r²SCAN predicts that YFeIn (C2/m) has an avg. NN distance at the Fe site (9 neighbors) of 2.759 Å.